Simulation summary

ωB97M-V/SMD//B3LYP-D4 run on F⁻-assisted hydrolysis of the Si–O bond in SiF₃-OSi(OH)₃ (SiO₂ cluster model) in aqueous solution, 3 further explicit waters, etchant at 1 mol/L, associative path (remark: this method missed its lab check) finished: electronic energy of intermediate 1 (adduct) referenced to the infinitely separated reactants = -101.8 kJ mol⁻¹, electronic energy change from the separated reactants to the second transition state, in which a new Si–O bond is formed = -66.9 kJ mol⁻¹, relative electronic energy of the second intermediate (adduct, separated reactants set to zero) = -92.2 kJ mol⁻¹, ΔE(TS3, H transfer) relative to isolated reactants = -65.3 kJ mol⁻¹